| crystal | case | theory | remark | result |
|---|---|---|---|---|
| A-type lanthanum(III) oxide | hydrogen–nitrogen complex (H_i–N_O), net charge 0, on the oxygen lattice site with 6 O–La bonds of 2.73 Å | DFT (r2SCAN) | - | Bader charge of La (mean over 3 atoms 2.6 Å from the defect's centre) 2.06 e; Bader charge of O (mean over 3 atoms 2.8 Å from the defect's centre) -1.37 e; Bader charge of La (mean over 3 atoms 3.0 Å from the defect's centre) 2.08 e; Bader charge of O (mean over 3 atoms 3.5 Å from the defect's centre) -1.36 e; Bader charge of O (mean over 2 atoms 4.2 Å from the defect's centre) -1.37 e; Bader charge of O (mean over 3 atoms 4.9 Å from the defect's centre) -1.36 e |
| an extra La atom in amorphous SiO2 | charge +1, mean over cells | DFT (r2SCAN) | a learned potential made the glass | Bader charge of La (at the start of migration) 2.25 e; net spin moment (at the start of migration) 0 μB; distance from La to its nearest atom (at the start of migration) 2.11 Å; strain energy of the glass (at the start of migration) 8.89 eV |